Task: estimate the r²SCAN+rVV10 result for a NdZn(110)/B(011̄2) stack (remark: this method failed a lab check: work of separation).
Answer: work of separation 3.11 J/m²

Task: estimate the r²SCAN+rVV10 result for a film of TiN(001) on TiO₂(101) (anatase structure) (remark: this method failed a lab check: a work of adhesion's change between two substrates).
Answer: work of separation 1.05 J/m², Wad (capped at 2γ_metal) 1.05 J/m² and wetting angle 114 °

Task: estimate the r²SCAN+rVV10 result for a Sr₃BiN(110)/CuInSe₂(101) stack.
Answer: work of separation 0.994 J/m², minimum interfacial distance 2.08 angstrom and interface dipole potential -3.24 eV

Task: estimate the r²SCAN+rVV10 result for P63/mmc Hf(10-11) on Pna21 BiInO3(100), fit 2 (remark: this method failed a lab check: work of separation).
Answer: work of separation 4.62 J/m²

Task: estimate the r²SCAN+rVV10 result for an Ag₂O(100)/MgCO₃(101̄4) stack.
Answer: work of separation 0.874 J/m², minimum interfacial distance 2.04 angstrom and interface dipole potential -0.662 eV

Q: What does r²SCAN+rVV10 give for Fm-3m AgCl(100) on P-3m1 SrMg2Sb2(0001)?
A: The work of separation is 1.05 J/m², the minimum interfacial distance is 2.44 angstrom and the interface dipole potential is 1.01 eV.

Task: estimate the r²SCAN+rVV10 result for I-42d CdSiAs2(110) on R-3m NaInSe2(10-14).
Answer: work of separation 0.466 J/m², minimum interfacial distance 2.38 angstrom and interface dipole potential 1.08 eV

Q: What does r²SCAN+rVV10 give for a Pt₂Te₃(0001)/Ir(111) stack?
A: The work of separation is 1.94 J/m², the minimum interfacial distance is 2.57 angstrom and the contact potential difference Φ(Pt₂Te₃) − Φ(Ir) is -0.918 eV.